Simulation summary

| crystal | symmetry | theory | result |
|---|---|---|---|
| ScCrTaO6 | P42nm | r2SCAN+U | magnetic moment at the Cr site 1.78 μB |
| Ta2FeCo3 | R-3m | r²SCAN | magnetic moment at the Ta site 0.17 μB; magnetic moment at the Fe site 2.59 μB; magnetic moment at the Co site 1.58 μB |
| Na3VF6 | P21/c | r2SCAN+U | magnetic moment at the V site 1.54 μB |
| C22H16Cl4CuS18 | #2 | r2SCAN+rVV10 | magnetic moment at the Cu site 0.55 μB |
| K2CeUTe4 | #10 | r2SCAN+rVV10 | magnetic moment at the Ce site 1.05 μB; magnetic moment at the U site 2.81 μB |
| Zr2Fe2Co15 | R-3m | r²SCAN | magnetic moment at the Zr site -0.49 μB; magnetic moment at the Fe site 2.91 μB |
| Na2UO3 | #12 | r2SCAN+U | magnetic moment at the U site 1.68 μB |
| CrAl3 | #221 | r²SCAN | magnetic moment at the Cr site 2.91 μB; magnetic moment at the Al site -0.06 μB |
| C32H26CuN8O10 | P-1 | r2SCAN+rVV10 | magnetic moment at the Cu site 0.67 μB |
| Na4CoPd3O8 | #12 | r2SCAN+U | magnetic moment at the Co site 1.19 μB |
| PuCl2F | #160 | r2SCAN+rVV10 | magnetic moment at the Pu site 4.44 μB |
| Co3Ni | #187 | r²SCAN | magnetic moment at the Ni site 0.79 μB |